DFT results

DFT-PBE run on zirconium disulphide, 2D form, two layers, parallel, S over a deeper S finished: electron affinity = 5.45 eV
rev-vdW-DF2 run on tungsten(IV) selenide, 2D form, two layers, parallel, Se over Se finished: electron affinity = 3.86 eV
r2SCAN+D3(BJ) run on indium(II) sulfide, 2D form, two layers, turned 180°, S over S finished: electron affinity = 4.54 eV
rev-vdW-DF2 run on vanadium(IV) telluride, 2D form, two layers, parallel, Te over Te finished: electron affinity = 5.19 eV
DFT (LDA) run on Sb2SeTe2, 2D form, two layers, turned 180°, Te over Sb (remark: doubtful) finished: electron affinity = 4.95 eV
revPBE+D3(BJ)+SOC run on Cd2AsI, 2D form, two layers, parallel, I over As (remark: doubtful) finished: electron affinity = 3.80 eV
DFT (LDA) run on cadmium diiodide, 2D form, two layers, parallel, I over Cd finished: electron affinity = 4.11 eV
PBE+D3 run on InGaSe2, sheet, two layers, turned 180°, Se over a hollow (remark: doubtful) finished: electron affinity = 4.35 eV
r2SCAN+D3(BJ) run on InGaSSe, sheet (remark: doubtful) finished: electron affinity = 4.37 eV
PBE+D3(BJ) run on WSSe, sheet, two layers, turned 180°, S over Se (remark: doubtful) finished: electron affinity = 3.26 eV
rev-vdW-DF2 run on PbSe, sheet (remark: doubtful) finished: electron affinity = 4.64 eV
HSEsol run on BiSnSbTe4, 2D form (remark: doubtful) finished: electron affinity = 4.42 eV
r2SCAN+D3(BJ) run on stannic sulfide, 2D form, two layers, turned 180°, S over Sn finished: electron affinity = 5.28 eV
PBE+D3(BJ) run on indium(II) selenide, 2D form, two layers, turned 180°, Se over a hollow finished: electron affinity = 4.62 eV
HSEsol run on SbGaSe2S, 2D form, two layers, parallel, Se over Se (remark: doubtful) finished: electron affinity = 4.76 eV
LAK run on Bi2Se2Te, 2D form, two layers, parallel, Se over Te finished: electron affinity = 4.50 eV
PBE+D3 run on stannic selenide, 2D form, two layers, parallel, Se over Se finished: electron affinity = 5.02 eV
DFT-PBEsol run on molybdenum(IV) telluride, 2D form, two layers, parallel, Te over Te finished: electron affinity = 2.84 eV
rev-vdW-DF2 run on tungsten(IV) telluride, 2D form, two layers, parallel, Te over W (remark: doubtful) finished: electron affinity = 3.90 eV
PBE+D3(BJ) run on ordered In0.5Ga0.5Te, 2D form (remark: doubtful) finished: electron affinity = 3.87 eV
PBE+D3(BJ) run on WSeTe, 2D form, two layers, turned 180°, Te over W (remark: doubtful) finished: electron affinity = 4.43 eV
DFT (LDA) run on ordered AlTe0.5Se0.5, 2D form, two layers, turned 180°, Se over Te (remark: doubtful) finished: electron affinity = 3.67 eV
DFT (LDA) run on cadmium dichloride, 2D form, two layers, parallel, Cl over Cd finished: electron affinity = 4.69 eV
rVV10 run on ordered In0.5Ga0.5S, 2D form, two layers, turned 180°, S over a hollow (remark: doubtful) finished: electron affinity = 5.05 eV